Calculations on interstitial N next to interstitial N in 4H-SiC (P63mc) (4H polytype, charge -1, spin 1/2, about C1 symmetry, nucleus: C with 2 N at 1.38 to 1.40 Å and 2 Si at 1.84 to 1.86 Å, 1.38 Å from the atom with the most spin) with HSE06 (remark: this charge is never the stable one) yield an isotropic ¹³C hyperfine coupling a of -15.3 MHz, an axial ¹³C hyperfine coupling b (A∥ = a + 2b) of 8.96 MHz, a net spin on the atom (in its Voronoi cell) of 0.071 electrons, a net s spin on the atom (in its PAW sphere) of -0.001 electrons and a net p spin on the atom (in its PAW sphere) of 0.033 electrons.

Calculations on F on C's site in C (Fd-3m) (charge -2, spin 1/2, about Cs symmetry, nucleus: C with 3 C at 1.45 to 1.46 Å, 2.95 Å from the atom with the most spin, mean of 2 alike) with DD-PBE0 on HSE06 geometries yield an isotropic ¹³C hyperfine coupling a of 25.5 MHz, an axial ¹³C hyperfine coupling b (A∥ = a + 2b) of 12.0 MHz and a net spin on the atom (in its Voronoi cell) of 0.097 electrons.